Q: What does PBE give for Co6Pd in C2/m ((100) biaxial strain, ε = -1%)?
A: The magnetic moment per atom is 1.47 μB per atom.

Task: estimate the r2SCAN0 result for MgCoO2 in Pmc21 ((001) biaxial strain, ε = -2.25%).
Answer: magnetic moment per atom 0.00 μB per atom

Q: What does WC give for Fe3PtNi2 in C2/m?
A: The magnetic moment per atom is 1.62 μB per atom.

Q: What does PBEsol give for V3Se4 in C2/m (+2% biaxial strain in the (001) plane)?
A: The magnetic moment per atom is 0.29 μB per atom.

Q: What does r2SCAN give for GdGaO3 in C2/m?
A: The magnetic moment per atom is 1.40 μB per atom.

Q: What does PBEsol give for Li12Mn4SO11 in Amm2 (remark: not the ground state)?
A: The magnetic moment per atom is 0.56 μB per atom.

Task: estimate the PBEsol result for cubic BiFeO3.
Answer: magnetic moment per atom 0.56 μB per atom
Experiment gives BiFeO3 (perovskite) a saturation moment per atom of 0.01 μB (in a saturating field, 5 K, weak ferromagnetism of canted antiferromagnet, epitaxial film, SQUID magnetometry).

Q: What does PBE give for MgMnF4 in Cmmm (+1% uniaxial strain along [010])?
A: The magnetic moment per atom is 0.83 μB per atom.

Task: estimate the rev-vdW-DF2 result for VOCl in Pmmn ((001) biaxial strain, ε = -1.6%).
Answer: magnetic moment per atom 0.67 μB per atom

Q: What does PBE give for B2 ErZn in Pm-3m (remark: not the ground state)?
A: The magnetic moment per atom is 1.20 μB per atom.

Task: estimate the vdW-DF-cx result for 1T-CrSe2 ((0001) biaxial strain, ε = +3%).
Answer: magnetic moment per atom 0.75 μB per atom

Q: What does PBEsol give for ZrMnAu in C2/m ((010) biaxial strain, ε = -2%)?
A: The magnetic moment per atom is 0.98 μB per atom.

Q: What does LDA give for RuFe in Cmmm (at 16 GPa)?
A: The magnetic moment per atom is 1.40 μB per atom.

Task: estimate the WC result for Hf3VCN3 in Amm2 (spins ferromagnetic).
Answer: magnetic moment per atom 0.11 μB per atom

Task: estimate the PBEsol result for Mn2Co3Ni3 in P-4m2 (uniaxial ε_[001] = +2%, ε_⊥ = 0).
Answer: magnetic moment per atom 1.26 μB per atom

Task: estimate the LDA result for Sr2NbRuO6 in I4/m.
Answer: magnetic moment per atom 0.00 μB per atom